DFT results

* BaGeF6 (space group Fm-3m), on the lattice of BaSnF6: GGA-PBEsol lowest optical phonon at the zone centre (negative if imaginary) 70.64 cm⁻¹, mean electronic relative permittivity 1.817, long-wavelength refractive index (mean over directions) 1.348, birefringence (extraordinary less ordinary index) 0.000
* Tl2VF6 (space group Fm-3m), +0.8% uniaxial strain along [111]: r²SCAN (remark: doubtful: the cells may be in different spin or electronic states, so their differences needn't come from the stated change) lowest optical phonon at the zone centre (negative if imaginary) -850.7 cm⁻¹
* Co4Ni2Al3In3 (space group I4/mmm): HSE calculated band gap 0.0 eV
* MgGdSc2Pt2 (space group C2/m): GGA-PBEsol volume 20 Å³/atom
* CsNa2P (space group Pmmn): TASK mean electron effective mass 0.29 m_e
* MgTaRu2 (space group P4/mmm): PBEsol+DMFT largest lasting moment of a d shell in the paramagnet 0.059 μB, largest instantaneous moment of a d shell 1.422 μB, mass enhancement of the quasiparticles 1.100
* Li3NbTe4 (space group P-43m): HSE calculated smallest direct gap 2.471 eV
* MgZnSSe (space group R3m), +3% biaxial strain in the (10-10) plane: HSEsol calculated band gap 2.3 eV
* Ti3PtS4Se2Te2 (space group P1), on the lattice of Sn3PtS4Se2Te2: BEEF-vdW (remark: doubtful: it relaxed to a cell whose proportions differ from the given one's by over 8%) calculated smallest direct gap 0.711 eV
* zinc-blende BeSe, +0.5% biaxial strain in the (001) plane: PET-OMat-S (machine-learned potential) energy relative to the unstrained cell 0.326 meV/atom, mean in-plane stress, positive in tension 0.636 GPa
* AuPbAs (space group P3m1), on the lattice of AuSbAs: HSE (remark: doubtful) mean Fermi velocity 10.96 10⁵ m/s
* AgAsSe (space group Pnma): GGA-PBEsol lowest optical phonon at the zone centre (negative if imaginary) 18.19 cm⁻¹